According to r²SCAN-D4/SMD//B3LYP-D4, the splitting of the Ge–Ge bond of the SiGe model cluster Ge(SiH3)2(OH)-GeH3 with water as both reactant and solvent (model with 3 extra explicit waters, reacting associatively in pure water) (remark: this method missed its lab check; in ωB97M-V/SMD it lies below a neighboring minimum, so is no barrier from that side) has a ΔG at 25 °C from the separated reactants to the first transition state (Ge–O bond formation with hydrogen transfer) of 112.7 kJ mol⁻¹, a TS3 free energy referenced to the free reactants (H transfer, 25 °C) of 122.6 kJ mol⁻¹ and a Gibbs free energy change at 25 °C from the separated reactants to transition state 4 (H-transfer step) of 118.7 kJ mol⁻¹.

At the HSE06 hybrid DFT level, a Mg dopant on a Si site in beta-Si3N4 (charge state 0, 2 unpaired spins) (remark: its small supercell probably lowers the symmetry; the force constants are rough) shows an on-site force constant of Mg along the softest direction of 12.1 eV/Å², a middle eigenvalue of the on-site force-constant matrix of Mg of 17.3 eV/Å² and a maximum principal value of the onsite force-constant tensor Φ_ii of the magnesium atom of 23.3 eV/Å².

According to rev-vdW-DF2, NF3 on a distorted clean cubic TaN(100) surface (coverage 0.65 per nm², reacted: split into N (on Ta) and 3 × F (on Ta), 3 F-N bonds opened) (remark: the thin slab distorts; the surface is metastable, as it has a lower form) has a length of the shortest adsorbate-to-surface N-Ta bond of 1.84 Å.

At the r²SCAN+rVV10 level, the reaction Si-N + HBr → Si-Br + H-N of one molecule with one Si-N bond in amorphous Si44N62H26 (a model of SiN:H at 20 at.% H concentration) (at one 1.79 Å bond picked for a low transition state, with the attacked Si bonded to 1 H and 3 N, and the leaving N to 1 H and 2 Si at angles of 119° and 126° to the bond) (remark: this method missed its lab check on reaction energies; the glass is a bond-switching model; the molecule falls apart with no barrier; the attacked bond doesn't fully break; includes a lasting rearrangement of the glass) shows a ΔG_r (T = 25 °C, p_i = 1 bar for every gas) of -0.10 eV, a ΔG_r (T = 400 °C, p_i = 1 bar for every gas) of 0.49 eV and a ΔG_r (T = 900 °C, p_i = 1 bar for every gas) of 1.26 eV.

According to HSE06 hybrid DFT, a vacant O site in A-La2O3 (most stable configuration of each charge state) (remark: not checked against measurements) has a change in defect formation energy at -1.5% volumetric strain under hydrostatic deformation, charge state 0 of 77 meV, a change in defect formation energy at +1.5% volumetric strain under hydrostatic deformation, charge state 0 of -82 meV, a change in defect formation energy at -2% biaxial strain in the (001) plane for charge state 0 of 111 meV, a change in defect formation energy at +2% biaxial strain in the (001) plane for charge state 0 of -115 meV, a change in defect formation energy at -1% strain under uniaxial stress along [100], charge state 0 of 11 meV and a change in defect formation energy at +1% strain under uniaxial stress along [100], charge state 0 of -8 meV.

At the a collision-limit estimate on r²SCAN-D4//PBE0-D3(BJ) level, the gas-phase reaction AuMe3(C2H4) → AuMe3 + C2H4 (remark: not checked against measurements) shows a log10 k_∞ (s⁻¹), upper bound, 200 °C of 10.3, a log10 k_∞ (s⁻¹), upper bound, 300 °C of 11.8 and a log10 k_∞ (s⁻¹), upper bound, 400 °C of 12.8.

According to HSE06 on r²SCAN geometries, an O atom (bonded to 1 In and 3 Zn; 2.56 Å from the defect) at an O vacancy holding one H (charge +1; as H on metal; the missing O was bonded to 1 In and 3 Zn; nearest metals In at 1.9 Å, Zn at 2.0 Å, Zn at 2.0 Å, Zn at 2.3 Å and Zn at 3.4 Å) in amorphous In-Zn oxide (In:Zn = 1:3) (remark: such values missed their lab check; a learned potential made the glass; includes a lasting rearrangement of the glass) has a C_Q (e²qQ/h) of ¹⁷O of -2.08 MHz.

According to r2SCAN meta-GGA, a vacancy of As in zinc-blende AlAs in F-43m (charge +1, atom: Al with 3 As at 2.46 Å, 2.4 Å from the defect) (remark: the vacancy's electrons may be shared out unevenly) has a ground-state q_Bader(Al) of 1.55 e and an Al Bader charge variation ΔQ with respect to the perfect lattice of -0.44 e.

At the DFT (PBEsol) level, YRu2Ge2 in I4/mmm (r2SCAN lattice parameters and atomic positions) shows a ρ₀λ product along a (constant mean free path approximation) of 18.1 ×10⁻¹⁶ Ω m², a ρλ along the c axis at constant λ of 9.68 ×10⁻¹⁶ Ω m² and a product of bulk resistivity and electron mean free path ρ_0λ (constant λ, conductivity averaged over directions) of 14.0 ×10⁻¹⁶ Ω m².

At the transition-state theory on optB88-vdW//r²SCAN+rVV10 level, bis(ethylcyclopentadienyl)ruthenium adsorbed on a full inhibitor layer of (dimethylamino)trimethylsilane (bound by SiMe3(NMe2) + H* → SiC3H9* + C2H7N; 2.5 per nm²), less one molecule per cell, on α-cristobalite SiO2(101) slab terminated by single silanols at a coverage of 4.9 nm⁻² (surface cell area 1.63 nm², p = 10 Pa) (remark: not checked against measurements; with estimated vibrations) shows a common logarithm of the fraction of sites occupied by the intact molecule at equilibrium at 250 °C, disregarding reactions of -4.5.

According to PBE0-D3(BJ) on r²SCAN+rVV10 geometries, one NH3 molecule in SiOCN (amorphous, 11 at% H, model formula Si40O40N18C10H14) (lowest-energy interstitial site of one cell, centre 1.99 Å from the nearest pristine host atom, shortest contact with the host N···H 1.87 Å) (remark: not checked against measurements; the glass is a bond-switching model) has an energy of solution from the gas phase (negative if energetically favourable) of -0.73 eV.

According to ωB97M-V without VV10//ωB97X-D3(BJ), gaseous InCl(NH3) (name: amminechloroindium) (remark: not checked against measurements) has a static isotropic electronic polarizability α_iso of 11.2 Å^3.